1. ScRuCuZn (Pmmm, no. 47): r2SCAN mean Bader basin volume (Sc) 9.7 Å³, mean Bader basin volume (Ru) 19.5 Å³, mean Bader basin volume (Cu) 14.9 Å³, mean Bader basin volume (Zn) 13.7 Å³
2. cubic double perovskite Sr₂CrSbO₆: r2SCAN+U mean Bader basin volume (Sr) 15.7 Å³, mean Bader basin volume (Cr) 7.5 Å³, mean Bader basin volume (Sb) 8.2 Å³, mean Bader basin volume (O) 12.6 Å³
3. C4H4Br2CuN8O6 (P21/c): r2SCAN+rVV10 mean Bader basin volume (Cu) 9.1 Å³, mean Bader basin volume (C) 8.3 Å³, mean Bader basin volume (O) 15.9 Å³, mean Bader basin volume (N) 12.2 Å³, mean Bader basin volume (H) 4.6 Å³, mean Bader basin volume (Br) 14.5 Å³
4. La5Si2P2 (Cmce): r2SCAN+rVV10 mean Bader basin volume (La) 23.9 Å³, mean Bader basin volume (Si) 29.2 Å³, mean Bader basin volume (P) 31.3 Å³